[HSE] Ba2YB2O6Cl (P21/m), La substituting for Y, 1 in 4: calculated widest DOS gap near the Fermi level EF = 5.745 eV, calculated gap between the highest occupied and lowest unoccupied levels = 5.745 eV